r2SCAN+rVV10 run on Ir8Tc (space group I4/mmm) finished: density = 21.47 g/cm³, energy above competing phases = -20 meV/atom, cohesive energy = 7.59 eV/atom, states at Fermi level = 0.71 per eV per atom
DFT (r2SCAN) run on Ag2AlSc (space group Fm-3m) finished: surface energy of the lowest termination of the easiest face = 1.30 J/m²